Simulation summary

[DD-PBE0 on HSE06 geometries] A-type La₂O₃, Y–Ge defect pair (Y_{La}–Ge_{La}), charge 0, spin 1/2, about Cs symmetry, nucleus: La with 7 O at 2.37 to 2.83 Å, 3.87 Å from the atom with the most spin, mean of 2 alike (remark: this charge is never the stable one; the isotropic part lacks core polarization): isotropic ¹³⁹La hyperfine coupling a = 7.92 MHz, axial ¹³⁹La hyperfine coupling b (A∥ = a + 2b) = 1.17 MHz